DFT-PBEsol gives AuCl2IK4 (No. 10) an elastic Debye temperature of 154.8 K.
PET-OMAD-S+D3(BJ) (machine-learned potential) predicts that AlVO4 (Cmcm) has an elastic Debye temperature of 734.7 K.
DFT-r2SCAN gives HfPt4Ta (No. 47) an elastic Debye temperature of 271.4 K.
DFT-PBEsol gives BeSe6Zn5 (No. 156) an elastic Debye temperature of 287.4 K.
DFT-PBEsol gives K4SiCN4 (C2/m) an elastic Debye temperature of 288.7 K.
DFT-PBEsol gives AlIn3N7Sc3 (No. 160) an elastic Debye temperature of 640.5 K.
DFT-PBEsol gives AsGa2In2Sb3 (No. 156) an elastic Debye temperature of 219.9 K.
DFT-PBEsol predicts that CdGeMn2 (No. 107) has an elastic Debye temperature of 362.0 K.
DFT-PBEsol predicts that NiTi2Zr (No. 123) has an elastic Debye temperature of 392.8 K.
DFT-PBEsol gives IrTe2Tl (No. 164) an elastic Debye temperature of 170.3 K.
DFT-HSE06 predicts that Hf2IrAg (P4/mmm) has an elastic Debye temperature of 277.4 K.
DFT-PBEsol predicts that Hf2WSb (P4/mmm) has an elastic Debye temperature of 264.7 K.